| compound | space group | system | method | remark | result |
|---|---|---|---|---|---|
| MgNa2SiSe4 | I-42m | on the lattice of MgAg2SiSe4 | CAM-B3LYP | - | calculated E_g (direct) 5.854 eV |
| LiAgAl2Sn2Se8 | Imm2 | - | PBEsol | - | calculated bandgap energy 0.2 eV |
| Ti₂Cr₂N₃ | #139 | - | r²SCAN | - | ρ 5.922 g/cm³; average nearest-neighbor distance ⟨d_NN⟩ 1.987 Å; unit-cell edge length a 4.129 Å; lattice parameter c 7.951 Å; ⟨d_NN⟩ (Cr site, 4-fold coordination) 2.026 Å |
| Cd3BeS2Te2 | Pm | -0.75% biaxial strain in the (001) plane | PET-OMat-S (machine-learned potential) | - | total energy per atom referenced to zero strain 0.813 meV atom⁻¹; average in-plane stress (tensile positive) -0.638 GPa |
| Y₂CF₂ | #164 | - | r²SCAN | - | c33 185.7 GPa; c44 87.15 GPa; ν (Hill average) 0.249; longitudinal acoustic velocity (polycrystalline average) 6.627 km s⁻¹; transverse sound velocity v_t of the polycrystalline aggregate 3.830 km s⁻¹; Debye characteristic temperature from elastic data 516.8 K |
| Ti₃Pt₅ | #10 | - | HSE06 | doubtful: it includes the strain energy of another functional's geometry | enthalpy of formation -1.0 eV/atom |
| Cu₄CdHgBr₈ | #38 | - | PET-OMat-S (machine-learned potential) | - | enthalpy of formation -0.6 eV/atom |
| KLiIrCl₆ | #149 | - | MACE-MPA-0 (machine-learned potential) | - | K_0 13 GPa |